With transition-state theory on rev-vdW-DF2//r2SCAN+rVV10, we obtain for isopropoxodimethylaluminium adsorbed on a full inhibitor layer of (dimethylamino)trimethylsilane (bound by SiMe3(NMe2) → SiC5H14N* + ½ H2; 1.9 per nm²), less one molecule per cell, on clean Ru(0001) (lateral cell area: 1.57 nm²) (remark: not checked against measurements; with estimated vibrations) an E<sub>a</sub>(molecular desorption, 250 °C) in the Arrhenius rate law of 1.84 eV, a log10 k<sub>des</sub> (k<sub>des</sub> in s⁻¹) for desorption of the intact molecule at 150 °C of -2.3, a log10 k<sub>des</sub> (k<sub>des</sub> in s⁻¹) for desorption of the intact molecule at 250 °C of 1.9 and a log10 k<sub>des</sub> (k<sub>des</sub> in s⁻¹) for desorption of the intact molecule at 350 °C of 4.7.

Calculations on MoOCl4 adsorbed on a full inhibitor layer of butylphosphonic acid (bound by BuPO3H2 + OH* → PC4H10O3* + H2O; 3.4 per nm²) on OH-terminated amorphous SiO<sub>2</sub> (4.1 OH nm⁻²) (lateral cell area: 1.45 nm²) with transition-state theory on r2SCAN+rVV10 (remark: not checked against measurements; one patch of a glass that a learned potential made; the slab has a lower form; with estimated vibrations) yield an E<sub>a</sub>(molecular desorption, 400 °C) in the Arrhenius rate law of 0.62 eV, a log10 of the prefactor of molecular desorption in s⁻¹ at 400 °C of 16.6, a log10 k<sub>des</sub> (k<sub>des</sub> in s⁻¹) for desorption of the intact molecule at 250 °C of 10.6, a log10 k<sub>des</sub> (k<sub>des</sub> in s⁻¹) for desorption of the intact molecule at 400 °C of 11.9 and a log10 k<sub>des</sub> (k<sub>des</sub> in s⁻¹) for desorption of the intact molecule at 550 °C of 12.8.

With transition-state theory on HSE06-D3(BJ)//r2SCAN+rVV10, we obtain for Mo(CO)6 adsorbed on a full inhibitor layer of trichloro(propyl)silane (bound by Si(nPr)Cl3 + H* → SiC3H7Cl2* + HCl; 2.6 per nm²), less one molecule per cell, on non-crystalline Si<sub>3</sub>N<sub>4</sub> with 4.3 surface NH<sub>2</sub> and 4.3 surface NH per square nanometer (lateral cell area: 1.16 nm²) (remark: not checked against measurements; one patch of a glass that a learned potential made; the slab has a lower form; with estimated vibrations) an E<sub>a</sub>(molecular desorption, 250 °C) in the Arrhenius rate law of 0.47 eV, a log10 k<sub>des</sub> (k<sub>des</sub> in s⁻¹) for desorption of the intact molecule at 150 °C of 10.8, a log10 k<sub>des</sub> (k<sub>des</sub> in s⁻¹) for desorption of the intact molecule at 250 °C of 11.9 and a log10 k<sub>des</sub> (k<sub>des</sub> in s⁻¹) for desorption of the intact molecule at 350 °C of 12.6.

With transition-state theory on rev-vdW-DF2//r2SCAN+rVV10, we obtain for tetrakis(dimethylamido)hafnium adsorbed on a full inhibitor layer of (dimethylamino)trimethylsilane (bound by SiMe3(NMe2) + H* → SiC3H9* + C2H7N; 2.5 per nm²) on OH-terminated amorphous HfO<sub>2</sub> (6.7 OH nm⁻²) (lateral cell area: 1.19 nm²) (remark: not checked against measurements; one patch of a glass that a learned potential made; with estimated vibrations) an E<sub>a</sub>(molecular desorption, 250 °C) in the Arrhenius rate law of 0.64 eV, a log10 k<sub>des</sub> (k<sub>des</sub> in s⁻¹) for desorption of the intact molecule at 150 °C of 11.4 and a log10 k<sub>des</sub> (k<sub>des</sub> in s⁻¹) for desorption of the intact molecule at 250 °C of 12.9.

With transition-state theory on optB88-vdW//r2SCAN+rVV10, we obtain for tricarbonyl(trimethylenemethane)ruthenium adsorbed on a full inhibitor layer of 1,2,4-triazole (bound by triazole → C2H2N3* + ½ H2; 5.6 per nm²), less one molecule per cell, on bare TiN(100) (1.78 nm² cell) (remark: not checked against measurements; with estimated vibrations) an E<sub>a</sub>(molecular desorption, 250 °C) in the Arrhenius rate law of 0.91 eV, a log10 k<sub>des</sub> (k<sub>des</sub> in s⁻¹) for desorption of the intact molecule at 150 °C of 6.7, a log10 k<sub>des</sub> (k<sub>des</sub> in s⁻¹) for desorption of the intact molecule at 250 °C of 8.8 and a log10 k<sub>des</sub> (k<sub>des</sub> in s⁻¹) for desorption of the intact molecule at 350 °C of 10.2.

With transition-state theory on rev-vdW-DF2//r2SCAN+rVV10, we obtain for MoO2Cl2 adsorbed on a full inhibitor layer of butyl(dimethylamino)dimethylsilane (bound by SiMe2(nBu)(NMe2) → SiC8H20N* + ½ H2; 2.0 per nm²) on clean Mo(110) (lateral cell area: 1.54 nm²) (remark: not checked against measurements; the adsorbed precursor is ionized, so this holds only at about one per cell; with estimated vibrations) an E<sub>a</sub>(molecular desorption, 400 °C) in the Arrhenius rate law of 0.84 eV, a log10 k<sub>des</sub> (k<sub>des</sub> in s⁻¹) for desorption of the intact molecule at 250 °C of 8.3, a log10 k<sub>des</sub> (k<sub>des</sub> in s⁻¹) for desorption of the intact molecule at 400 °C of 10.2 and a log10 k<sub>des</sub> (k<sub>des</sub> in s⁻¹) for desorption of the intact molecule at 550 °C of 11.3.

Calculations on Mo(C6H6)2 adsorbed on a full inhibitor layer of acetylacetone (enol) (bound by Hacac + OH* → C5H7O2* + H2O; 3.6 per nm²) on OH-terminated amorphous Al<sub>2</sub>O<sub>3</sub> (7.2 OH nm⁻²) (lateral cell area: 1.11 nm²) with transition-state theory on r2SCAN+rVV10 (remark: not checked against measurements; a structure isn't fully relaxed; one patch of a glass that a learned potential made; the slab has a lower form; with estimated vibrations) yield an E<sub>a</sub>(molecular desorption, 250 °C) in the Arrhenius rate law of 0.56 eV, a log10 of the prefactor of molecular desorption in s⁻¹ at 250 °C of 16.4, a log10 k<sub>des</sub> (k<sub>des</sub> in s⁻¹) for desorption of the intact molecule at 150 °C of 9.7, a log10 k<sub>des</sub> (k<sub>des</sub> in s⁻¹) for desorption of the intact molecule at 250 °C of 11.0 and a log10 k<sub>des</sub> (k<sub>des</sub> in s⁻¹) for desorption of the intact molecule at 350 °C of 11.9.

With transition-state theory on r2SCAN+rVV10, we obtain for HfI4 adsorbed on a full inhibitor layer of butanethiol (bound by BuSH → C4H9* + S* + ½ H2; 2.7 per nm²) on clean W(110) (lateral cell area: 1.48 nm²) (remark: not checked against measurements; with estimated vibrations) an E<sub>a</sub>(molecular desorption, 250 °C) in the Arrhenius rate law of 0.61 eV, a log10 of the prefactor of molecular desorption in s⁻¹ at 250 °C of 18.0, a log10 k<sub>des</sub> (k<sub>des</sub> in s⁻¹) for desorption of the intact molecule at 150 °C of 10.7, a log10 k<sub>des</sub> (k<sub>des</sub> in s⁻¹) for desorption of the intact molecule at 250 °C of 12.1 and a log10 k<sub>des</sub> (k<sub>des</sub> in s⁻¹) for desorption of the intact molecule at 350 °C of 13.1.

With transition-state theory on optB88-vdW//r2SCAN+rVV10, we obtain for bis(dimethylamino)dimethylsilane adsorbed on amorphous WO<sub>3</sub>, OH coverage 4.1 nm⁻² (native WOx model) (lateral cell area: 1.46 nm²) (remark: not checked against measurements; one patch of a glass that a learned potential made) an E<sub>a</sub>(molecular desorption, 250 °C) in the Arrhenius rate law of 1.22 eV, a log10 k<sub>des</sub> (k<sub>des</sub> in s⁻¹) for desorption of the intact molecule at 150 °C of 6.6, a log10 k<sub>des</sub> (k<sub>des</sub> in s⁻¹) for desorption of the intact molecule at 250 °C of 9.4, a log10 k<sub>des</sub> (k<sub>des</sub> in s⁻¹) for desorption of the intact molecule at 350 °C of 11.3 and a log10 k<sub>des</sub> (k<sub>des</sub> in s⁻¹) for desorption of the intact molecule at 450 °C of 12.6.

With transition-state theory on optB88-vdW//r2SCAN+rVV10, we obtain for butanethiol adsorbed on bare Rh(111) (0.99 nm² cell) (remark: not checked against measurements; its electronic state is in doubt; r2SCAN+rVV10's magnetism here may be an artefact) an E<sub>a</sub>(molecular desorption, 250 °C) in the Arrhenius rate law of 1.55 eV, a log10 k<sub>des</sub> (k<sub>des</sub> in s⁻¹) for desorption of the intact molecule at 150 °C of -0.4, a log10 k<sub>des</sub> (k<sub>des</sub> in s⁻¹) for desorption of the intact molecule at 250 °C of 3.1, a log10 k<sub>des</sub> (k<sub>des</sub> in s⁻¹) for desorption of the intact molecule at 350 °C of 5.5 and a log10 k<sub>des</sub> (k<sub>des</sub> in s⁻¹) for desorption of the intact molecule at 450 °C of 7.2.